Ag2ZnSn (space group P4/mmm); DFT-r2SCAN; mean Bader charge on silver atoms: -0.14 e; mean Bader charge on zinc atoms: 0.20 e; mean Bader charge on tin atoms: 0.08 e
LiRuIn2 (space group Fm-3m); DFT-r2SCAN; mean Bader charge on lithium atoms: 0.85 e; mean Bader charge on ruthenium atoms: -1.06 e; mean Bader charge on indium atoms: 0.11 e
CaRh2SiP (space group I4mm); DFT-r2SCAN; mean Bader charge on calcium atoms: 1.40 e; mean Bader charge on rhodium atoms: -0.65 e; mean Bader charge on silicon atoms: 0.63 e; mean Bader charge on phosphorus atoms: -0.73 e
Sm3OsO7 (space group Cmcm); DFT-r2SCAN; mean Bader charge on samarium atoms: 2.21 e; mean Bader charge on osmium atoms: 2.35 e; mean Bader charge on oxygen atoms: -1.28 e
Ba3Mn2S7 (space group I4/mmm); DFT-r2SCAN; mean Bader charge on barium atoms: 1.50 e; mean Bader charge on manganese atoms: 1.33 e; mean Bader charge on sulfur atoms: -1.02 e
tetragonal BiOI; r2SCAN+rVV10; mean Bader charge on bismuth atoms: 1.78 e; mean Bader charge on oxygen atoms: -1.24 e; mean Bader charge on iodine atoms: -0.53 e
La4BiSe2S (space group Imma); r2SCAN+rVV10; mean Bader charge on lanthanum atoms: 1.55 e; mean Bader charge on bismuth atoms: -1.61 e; mean Bader charge on selenium atoms: -1.51 e; mean Bader charge on sulfur atoms: -1.56 e
BaZn2Bi2 (space group Pnma); r2SCAN+rVV10; mean Bader charge on barium atoms: 1.31 e; mean Bader charge on zinc atoms: 0.17 e; mean Bader charge on bismuth atoms: -0.82 e
LiH2PO3 (space group Pna21); DFT-r2SCAN; mean Bader charge on lithium atoms: 0.91 e; mean Bader charge on hydrogen atoms: 0.05 e; mean Bader charge on phosphorus atoms: 3.66 e; mean Bader charge on oxygen atoms: -1.55 e
Ba2GaSe4 (space group P21/m); r2SCAN+rVV10; mean Bader charge on barium atoms: 1.46 e; mean Bader charge on gallium atoms: 1.00 e; mean Bader charge on selenium atoms: -0.98 e
Hf2ZrPt2 (space group P4/mbm); DFT-r2SCAN; mean Bader charge on hafnium atoms: 1.64 e; mean Bader charge on zirconium atoms: 1.02 e; mean Bader charge on platinum atoms: -2.15 e
Zr2TiPt (space group P4/mmm); DFT-r2SCAN; mean Bader charge on zirconium atoms: 0.89 e; mean Bader charge on titanium atoms: 0.22 e; mean Bader charge on platinum atoms: -2.00 e
Ti4RhPt3 (space group Pm); DFT-r2SCAN; mean Bader charge on titanium atoms: 1.54 e; mean Bader charge on rhodium atoms: -1.27 e; mean Bader charge on platinum atoms: -1.63 e
Ca2Mg12In7 (space group P-3); DFT-r2SCAN; mean Bader charge on calcium atoms: 1.32 e; mean Bader charge on magnesium atoms: 1.37 e; mean Bader charge on indium atoms: -2.73 e
Y5In (space group Cm); DFT-r2SCAN; mean Bader charge on yttrium atoms: 0.43 e; mean Bader charge on indium atoms: -1.90 e
Hg2Ta2F11 (space group C2/c); DFT-r2SCAN; mean Bader charge on mercury atoms: 0.48 e; mean Bader charge on tantalum atoms: 3.28 e; mean Bader charge on fluorine atoms: -0.68 e
Ag5Au6Zn (space group Cmmm); DFT-r2SCAN; mean Bader charge on silver atoms: 0.20 e; mean Bader charge on gold atoms: -0.27 e; mean Bader charge on zinc atoms: 0.62 e
Zn4BeS5 (space group I-4m2); DFT-r2SCAN; mean Bader charge on zinc atoms: 0.96 e; mean Bader charge on beryllium atoms: 1.68 e; mean Bader charge on sulfur atoms: -1.10 e
MgMn5Ti(PO4)6 (space group P1); r2SCAN+U; mean Bader charge on magnesium atoms: 1.78 e; mean Bader charge on manganese atoms: 1.76 e; mean Bader charge on titanium atoms: 2.46 e; mean Bader charge on phosphorus atoms: 3.89 e; mean Bader charge on oxygen atoms: -1.52 e
ScCl4 (space group C2/m); r2SCAN+rVV10; mean Bader charge on scandium atoms: 2.01 e; mean Bader charge on chlorine atoms: -0.50 e
RhSn (space group P6/mmm); DFT-r2SCAN; mean Bader charge on rhodium atoms: -0.63 e; mean Bader charge on tin atoms: 0.63 e
Mn2TaO5 (space group Cmcm); r2SCAN+U; mean Bader charge on manganese atoms: 1.70 e; mean Bader charge on tantalum atoms: 3.01 e; mean Bader charge on oxygen atoms: -1.28 e
NiPS4 (space group P-1); r2SCAN+rVV10; mean Bader charge on nickel atoms: 0.75 e; mean Bader charge on phosphorus atoms: 1.65 e; mean Bader charge on sulfur atoms: -0.60 e
Sc6CuZn3 (space group P21/m); DFT-r2SCAN; mean Bader charge on scandium atoms: 1.31 e; mean Bader charge on copper atoms: -2.46 e; mean Bader charge on zinc atoms: -1.81 e